Calculated properties

Formula; Symmetry; System; Method; Calculated band gap [eV]
LiAlH4; P-43m; +1.5% biaxial strain in the (110) plane; HSE06@PBE; 4.87
TaCsS₃; P6₃mc; -; HSE06@PBE; 1.30
tetragonal perovskite TiPbO₃; -; -1% equibiaxial strain in (001); GW (G₀W₀@LDA); 3.51
WHfS₄; Cmmm; at 1 gigapascals; DFT-PBE; 0.00
Li2HfMoO6; R3; -; DFT-r2SCAN; 2.86
CaMg₂PBi; P3m1; -; PBE0@PBE; 1.90
PtSeTe; P3̄m1; 50% unlike-species pairs, P3̄m1 ordering; optB88-vdW; 0.00
GaAsP₂Se₆; P2₁; +1% equibiaxial strain in (100); PBE0@PBE; 1.68